Calculated properties

tetragonal Ba3SnRuO7 in No. 107
functional: DFT-r2SCAN
V/N: 14.9 A^3/atom

trigonal Cs3SrGe2Cl9 in No. 164
functional: r2SCAN+rVV10
V/N: 31.0 A^3/atom

Y3Ru2In in P4/mmm
functional: DFT-r2SCAN
V/N: 21.9 A^3/atom

monoclinic CaCo2Sn2 in No. 12
functional: DFT-r2SCAN
V/N: 20.5 A^3/atom